Computed values

crystal, space group, case, method, remark, V/N [Å3/atom]
rhombohedral nickel stannate, R3c, -, DFT (r2SCAN), not the ground state, 11
orthorhombic VWPt2, Cmmm, -, optB86b-vdW, -, 15
Ru2CoAl4, R-3m, -1% uniaxial strain along [11-20], PET-OMat-S (machine-learned potential), -, 14
L12-ordered Ni3Co, -, -, TPSS, -, 11
tetragonal CsCaP, P4/nmm, "(001) biaxial strain, ε = -0.5%", optB88-vdW, -, 34
tetragonal Zn2LaSi2, P4/mmm, -, DFT (LDA), -, 18
orthorhombic Hf3BN2, Immm, -, HSE03, -, 12
tetragonal SnGeO4, I-4m2, under 10 GPa, PET-OMAD-S (machine-learned potential), -, 11
tetragonal BaAg2Br8, I422, -, DFT (r2SCAN), doubtful: it relaxed to a cell whose proportions differ from the given one's by over 8%, 34
hexagonal SrPdO3, P6322, -, hybrid DFT (HSE06), -, 15
hexagonal La2GaZn2Ge, P-6m2, -, DFT (r2SCAN), -, 24
La4N3, I4/mmm, -, DFT-PBEsol, -, 20